Calculated properties

Q: What does PBE0-D3(BJ) give for gaseous Si(NMe2)3(NSi2H6) (NSi2H6: disilylamido)?
A: The dipole moment of the molecule, μ is 1.84 D, the ε_HOMO is -6.15 eV, the theoretical ΔE_HOMO-LUMO is 5.85 eV, the zero-point vibrational energy (ZPVE) is 806.9 kJ/mol, the S°_298 is 605 J/(mol K) and the ω of the strongest IR band (harmonic) is 972 cm⁻¹.